Nb6PdAu (Pm-3) by r2SCAN => 4d-projected local density of states at the Fermi level per eV per niobium atom 1.59, 4d-projected local density of states at the Fermi level per eV per palladium atom 0.56, 5d-projected local density of states at the Fermi level per eV per gold atom 0.27
Ce4MgTi3O12 (P-1) by r2SCAN+U shifted to the HSE06 gap => refractive index in the long-wavelength limit 2.36, electronic dielectric constant 5.58, refractive index at 589 nm 2.50, zero-frequency electronic birefringence Δn(0) 0.116, birefringence (λ = 589 nm) 1.237, direct absorption edge (α = 1 μm⁻¹) 1.59 eV
Ti3NbIn2 (Cmmm) by r2SCAN => shear modulus G 53.8 GPa, modulus of elasticity in tension 140 GPa, Poisson's ratio 0.30, calculated density 7.01 g/cm³, bulk modulus under hydrostatic loading 117 GPa, universal anisotropic index 1.3
Bi2CrSe6Tl3 (C2/m, monoclinic) by r2SCAN+rVV10 => electron effective mass 0.42 m_e
Y2RhPd3Ga4 (P-4m2) by r2SCAN => incompressibility 125 GPa
LuNi2 Laves phase (Fd-3m, cubic) by r2SCAN => intraband plasma frequency 3.33 eV, Fermi velocity vF (rms) 3.26 ×10⁵ m/s, product of electrical resistivity ρ and carrier mean free path λ 15.5 ×10⁻¹⁶ Ω m²
PdRh2Zn3Zr3 (P-62m, hexagonal) by r2SCAN => absorptive part of the interband relative permittivity at 0.5 eV 116, absorptive part of the interband relative permittivity at 0.75 eV 57, absorptive part of the interband relative permittivity at 1 eV 43, absorptive part of the interband relative permittivity at 1.25 eV 23, absorptive part of the interband relative permittivity at 1.5 eV 24, absorptive part of the interband relative permittivity at 2 eV 20
Cr8Cu3InS16 (R3m, rhombohedral) by r2SCAN => mean Cu Bader volume 13.8 Å^3, mean In Bader volume 17.9 Å^3, mean Cr Bader volume 9.6 Å^3, mean S Bader volume 22.5 Å^3
AgKS2SeZr (P2_1/m, monoclinic) by r2SCAN => calculated smallest direct gap 0.69 eV
Sc3AsP2 (Pnma) by r2SCAN => number of electrons in occupied 3d states per Sc atom 1.8, number of electrons in occupied 4s states per As atom 1.6, band center ε_4s − EF of occupied As states -10.70 eV, number of electrons in occupied 4p states per As atom 4.0, band center ε_4p − EF of occupied As states -2.58 eV, number of electrons in occupied 3p states per P atom 4.1
KCu2MnCl8 (P-1) by r2SCAN+U+rVV10 shifted to the HSE06 gap => n (λ = 589 nm, E at 26° to a) 1.84, refractive index at 589 nm in a direction 28° from the b axis 2.16, n(589 nm) at 58° from c 2.42
USbAs (P4/nmm) by r2SCAN => highest spin moment in any atom-centred sphere 2.11 μB
In3Mg4Ni2 (C2/m, monoclinic) by r2SCAN => volume 19.1 Å³/atom
BCCo2Y (Cmcm, orthorhombic) by r2SCAN => magnetic moment per atom 0.00 Bohr magnetons per atom
Cl7OSc3 (P3m1, trigonal) by r2SCAN+rVV10 => in-plane (ab) hole effective mass 2.8 m_e, effective mass of holes in the c direction 22 m_e
CaSi2Sr2 (Immm, orthorhombic) by r2SCAN => (ρλ)_max (worst transport axis) 254 ×10⁻¹⁶ Ω m²